Calculated properties

crystal & space group & method & remark & ω$_{max}$(Γ) [cm-1] \\
\hline
MgIn2PbCl6 & R3 & HSE06 & without LO-TO splitting & 259 \\